DFT (PBEsol) gives Na2LaBiSe4 in P2/m, no. 10 a length of lattice vector a of 7.342 Å, a b-axis length of 4.254 Å, a unit-cell edge length c of 7.352 Å, a density ρ of 5.447 g/cc, an average nearest-neighbour interatomic distance of 2.969 Å and a conventional unit-cell parameter β of 109.6 °.
r2SCAN meta-GGA predicts that Sc4MgZnGa2 in P4/mmm, no. 123 has a length of lattice vector a of 4.762 Å, a unit-cell edge length c of 6.841 Å, a density ρ of 4.377 g/cc and an average nearest-neighbour interatomic distance of 2.910 Å.
HSE06 hybrid DFT predicts that bismuth niobate (BiNbO4) in C2/c, no. 15 (-1.5% (010) biaxial strain) has a length of lattice vector a of 7.033 Å, a b-axis length of 11.39 Å, a unit-cell edge length c of 5.006 Å, a density ρ of 7.874 g/cc, an average nearest-neighbour interatomic distance of 1.958 Å and a shortest O nearest-neighbour distance of 1.861 Å. Experiment gives unstrained BiNbO4 (phase not stated) a density of 7.297 g/cm³ (from XRD lattice parameters).
HSE06 hybrid DFT predicts that ScAgCu2F8 in I-4, no. 82 has a length of lattice vector a of 5.355 Å, a unit-cell edge length c of 10.58 Å, a density ρ of 4.727 g/cc, an average nearest-neighbour interatomic distance of 1.961 Å, a shortest Sc nearest-neighbour distance of 2.079 Å and a largest Sc–ligand distance in the first coordination shell of 2.241 Å.
r2SCAN meta-GGA gives Bi2TeO6 in Cmce, no. 64 (-2% (100) biaxial strain) a length of lattice vector a of 5.456 Å, a b-axis length of 16.32 Å, a unit-cell edge length c of 5.279 Å, a density ρ of 9.068 g/cc, an average nearest-neighbour interatomic distance of 2.054 Å and a shortest O nearest-neighbour distance of 1.861 Å.
r2SCAN meta-GGA predicts that LaAgSbF in P4/nmm, no. 129 (-1% strain applied along the [001] axis) has a length of lattice vector a of 4.310 Å, a unit-cell edge length c of 9.182 Å, a density ρ of 7.544 g/cc, an average nearest-neighbour interatomic distance of 2.738 Å, a shortest Ag nearest-neighbour distance of 2.853 Å and a largest Ag–ligand distance in the first coordination shell of 3.048 Å.
r2SCAN meta-GGA gives W8Pt in I4/mmm, no. 139 (P = 4 GPa) a length of lattice vector a of 9.404 Å, a unit-cell edge length c of 3.213 Å, a density ρ of 19.47 g/cc, an average nearest-neighbour interatomic distance of 2.706 Å, a shortest W nearest-neighbour distance of 2.669 Å and a largest W–ligand distance in the first coordination shell of 3.213 Å.
r2SCAN meta-GGA predicts that ZrTiVN3 in P3m1, no. 156 has a length of lattice vector a of 3.068 Å, a unit-cell edge length c of 7.420 Å, a density ρ of 6.371 g/cc and an average nearest-neighbour interatomic distance of 2.136 Å.
DFT (PBEsol) gives 2H-copper gallium oxide in P63/mmc, no. 194 (+1% strain applied along the [0001] axis) a length of lattice vector a of 2.964 Å, a unit-cell edge length c of 11.54 Å, a density ρ of 6.247 g/cc, an average nearest-neighbour interatomic distance of 1.893 Å, a shortest O nearest-neighbour distance of 1.859 Å and a largest O–ligand distance in the first coordination shell of 1.996 Å. In the lab, unstrained CuGaO2 (R-3m) shows a density of 6.034 g/cm³ (X-ray).
HSE06+D3 predicts that C2ClNO in P-1, no. 2 (P = 1.5 GPa) has a length of lattice vector a of 3.858 Å, a b-axis length of 6.561 Å, a unit-cell edge length c of 6.638 Å, a density ρ of 1.846 g/cc, an average nearest-neighbour interatomic distance of 1.279 Å and a shortest C nearest-neighbour distance of 1.152 Å.
r2SCAN meta-GGA predicts that LaYTa2O8 in C2, no. 5 (+2% (001) biaxial strain) has a length of lattice vector a of 7.262 Å, a b-axis length of 11.44 Å, a unit-cell edge length c of 5.140 Å, a density ρ of 7.443 g/cc, an average nearest-neighbour interatomic distance of 1.976 Å and a shortest Y nearest-neighbour distance of 2.349 Å.
HSE06 hybrid DFT predicts that LiCd2InSe4 in I-42m, no. 121 has a length of lattice vector a of 6.079 Å, a unit-cell edge length c of 11.99 Å, a density ρ of 4.964 g/cc, an average nearest-neighbour interatomic distance of 2.594 Å, a shortest Li nearest-neighbour distance of 2.568 Å and a largest Li–ligand distance in the first coordination shell of 2.568 Å.
DFT (PBEsol) gives Hg3Zn2Te5 in R-3m, no. 166 a length of lattice vector a of 4.132 Å, a unit-cell edge length c of 51.46 Å, a density ρ of 8.972 g/cc and an average nearest-neighbour interatomic distance of 2.898 Å.
DFT (PBEsol) predicts that PuCoC2 in Amm2, no. 38 (+1.5% (001) biaxial strain) has a length of lattice vector a of 3.612 Å, a b-axis length of 4.555 Å, a unit-cell edge length c of 5.788 Å, a density ρ of 11.40 g/cc, an average nearest-neighbour interatomic distance of 1.836 Å and a shortest Pu nearest-neighbour distance of 2.610 Å.
r2SCAN meta-GGA gives Cd6S2Se3Te in Pm, no. 6 (+1.6% strain applied along the [001] axis) a length of lattice vector a of 7.451 Å, a b-axis length of 4.315 Å, a unit-cell edge length c of 10.77 Å, a density ρ of 5.293 g/cc, an average nearest-neighbour interatomic distance of 2.617 Å and a shortest Te nearest-neighbour distance of 2.786 Å.
r2SCAN meta-GGA predicts that WTiSi2C4 in P3m1, no. 156 (P3m1 configuration, 20% heteroatomic pairs) has a length of lattice vector a of 3.159 Å, a unit-cell edge length c of 10.82 Å, a density ρ of 5.963 g/cc and an average nearest-neighbour interatomic distance of 1.929 Å.